First-principles data

## a-Si3N4 with 4.3 NH2/nm² and 4.3 NH/nm², reaction RuCpEt(CO)2 → RuC9H10O2* (in which the surface's Si-N bond parts; RuCpEt(CO)2 = dicarbonyl(cyclopentadienyl)(ethyl)ruthenium) at a full inhibitor layer of acetic acid (bound by AcOH + NH2* → C2H3O2* + NH3; 4.3 per nm²), less one molecule per cell,, 1.16 nm² slab cell, gas phase at 10 Pa
transition-state theory on rev-vdW-DF2//r²SCAN+rVV10 results
remark: not checked against measurements; its edge-sharing tetrahedra may be unusually reactive; one patch of a glass that a learned potential made; the product can fall back, so it assumes a further step that takes 1 s; the slab has a lower form; with estimated vibrations
log10 of the net rate per site in s⁻¹, ignoring competing reactions (150 °C): -12.4
log10 of the net rate per site in s⁻¹, ignoring competing reactions (250 °C): -10.9
log10 of the net rate per site in s⁻¹, ignoring competing reactions (350 °C): -11.4

## amorphous SiO2 with 4.1 OH per nm², reaction O-H* + GaCl3 → O-GaCl2* + HCl, 1.45 nm² cell, gas at 10 Pa
transition-state theory on rev-vdW-DF2//r²SCAN+rVV10 results
remark: this method missed its lab check on sticking probabilities; one patch of a glass that a learned potential made; the adsorbed and transition states count from slightly different forms of the surface; the reference surface relaxed to a lower form; the slab has a lower form
log10 of the net rate per site in s⁻¹, ignoring competing reactions (150 °C): 3.1
log10 of the net rate per site in s⁻¹, ignoring competing reactions (250 °C): 2.7
log10 of the net rate per site in s⁻¹, ignoring competing reactions (350 °C): 2.2
log10 of the net rate per site in s⁻¹, ignoring competing reactions (450 °C): 1.8

## amorphous HfO2 with 6.7 OH per nm², reaction O-H* + Hf(NMe2)4 → O-Hf(NMe2)3* + HNMe2 (Hf(NMe2)4 = tetrakis(dimethylamido)hafnium) at a full inhibitor layer of 3-hexyne (bound by hexyne + H* → C6H11*; 2.5 per nm²), less one molecule per cell,, 1.19 nm² cell, gas at 10 Pa
transition-state theory on HSE06-D3(BJ)//r²SCAN+rVV10 results
remark: not checked against measurements; one patch of a glass that a learned potential made; with estimated vibrations
log10 of the net rate per site in s⁻¹, ignoring competing reactions (150 °C): 2.3
log10 of the net rate per site in s⁻¹, ignoring competing reactions (250 °C): 0.5
log10 of the net rate per site in s⁻¹, ignoring competing reactions (350 °C): -0.7

## pristine W(110), reaction Hf(OiPr)4 → C12H27HfO4* + H* (by C-H scission; Hf(OiPr)4 = tetraisopropoxohafnium), 1.48 nm² slab cell, gas phase at 10 Pa
transition-state theory on rev-vdW-DF2//r²SCAN+rVV10 results
remark: this method missed its lab check on sticking probabilities; with estimated vibrations
log10 of the net rate per site in s⁻¹, ignoring competing reactions (150 °C): 4.1
log10 of the net rate per site in s⁻¹, ignoring competing reactions (250 °C): 4.1
log10 of the net rate per site in s⁻¹, ignoring competing reactions (350 °C): 4.0
log10 of the net rate per site in s⁻¹, ignoring competing reactions (450 °C): 4.0

## pristine Ru(0001), reaction HfCp(NMe2)3 → Hf(C5H5)(NMe2)2* + NMe2* (HfCp(NMe2)3 = (cyclopentadienyl)tris(dimethylamido)hafnium) at a full inhibitor layer of methanethiol (bound by MeSH → CH3S* + ½ H2; 6.3 per nm²), 1.57 nm² slab cell, gas phase at 10 Pa
transition-state theory on r²SCAN+rVV10 results
remark: not checked against measurements; from a constrained structure, not a true saddle; the final products' energy is unknown; with estimated vibrations
log10 of the net rate per site in s⁻¹, ignoring competing reactions (150 °C): -44.1
log10 of the net rate per site in s⁻¹, ignoring competing reactions (250 °C): -37.0
log10 of the net rate per site in s⁻¹, ignoring competing reactions (350 °C): -32.2

## a-Al2O3 slab with 7.2 surface OH per nm², reaction [C6H5N]H* + Ru(EtCp)2 → [C6H5N]Ru(EtCp)* + EtCpH (Ru(EtCp)2 = bis(ethylcyclopentadienyl)ruthenium) at a full inhibitor layer of aniline (bound by aniline + OH* → C6H6N* + H2O; 4.5 per nm²), less one molecule per cell,, 1.11 nm² slab cell, gas phase at 10 Pa
transition-state theory on rev-vdW-DF2//r²SCAN+rVV10 results
remark: not checked against measurements; a higher saddle may lie on the way; crowded by its periodic images; one patch of a glass that a learned potential made; the slab has a lower form; with estimated vibrations
log10 of the net rate per site in s⁻¹, ignoring competing reactions (150 °C): -41.3
log10 of the net rate per site in s⁻¹, ignoring competing reactions (250 °C): -33.9
log10 of the net rate per site in s⁻¹, ignoring competing reactions (350 °C): -28.9

## pristine Cu(111), reaction Ru(tmm)(CO)3 → Ru(tmm)(CO)2* + CO* (Ru(tmm)(CO)3 = tricarbonyl(trimethylenemethane)ruthenium) at a full inhibitor layer of methanethiol (bound by MeSH → CH3S* + ½ H2; 6.1 per nm²), less one molecule per cell,, 1.48 nm² slab cell, gas phase at 10 Pa
transition-state theory on rev-vdW-DF2//r²SCAN+rVV10 results
remark: not checked against measurements; a spectator ligand has slipped on or left its metal; an unconfirmed saddle; the inhibitors move aside, over an unknown barrier; the product can fall back, so it assumes a further step that takes 1 s; the top may be a constrained point on the way into the layer; with estimated vibrations
log10 of the net rate per site in s⁻¹, ignoring competing reactions (150 °C): -25.7
log10 of the net rate per site in s⁻¹, ignoring competing reactions (250 °C): -23.3
log10 of the net rate per site in s⁻¹, ignoring competing reactions (350 °C): -21.7